formula & symmetry & system & method & minimum optical phonon frequency ω_min at the Γ point (imaginary modes negative) [cm^-1] \\
\hline
BN & P-6m2, No. 187 & uniaxially strained by +0.5% along [11-20] & GFN1-xTB (tight binding) & 11.39 \\
TiWCN & R3m, No. 160 & - & PET-MAD-S 1.6 (machine-learned potential) & 166.7 \\